{"compound": "zinc blende AlN with Mg on 8.33% of the cation sites and V on 4.17% of the cation sites", "system": "stress-free, one quasi-random Al42Mg4V2N48 cell", "method": "r2SCAN+rVV10", "remark": "not checked against measurements", "cell parameter a [Å]": 4.397}
{"compound": "aqueous-phase scission of the molybdenum–oxygen bond in MoO2(OH)-OMoO2OH (a molecular model for MoO3) by HF", "system": "2 further explicit waters, etchant at 1 mol/L, a path on which the metal first binds the new group", "method": "ωB97M-V/SMD//B3LYP-D4", "remark": "this method missed its lab check; the metal has fewer neighbors than in many solids, so may react far more easily than its film; the metal may hold too few waters; ωB97M-V's barriers on metals are below measured ones; forms with a further bridge, which can be much lower, were left out", "free energy of activation ΔG_act (25 °C, max. rise from reactants or any prior minimum) [kJ/mol]": 45.6, "log₁₀(k_TST/s⁻¹) per bond (25 °C, [etchant] = 1 M)": 4.8}